Calculated properties

BaEr2CoO5 in No. 71 was studied in r2SCAN+U, where its formation energy equals -3.19 eV/atom. Within r2SCAN+rVV10, CaHg2 in No. 191 is found to have a formation energy of -0.55 eV/atom. Experiment gives CaHg2 (phase not stated) a formation enthalpy of -169 kJ/mol (298 K, Knudsen effusion mass spectrometry).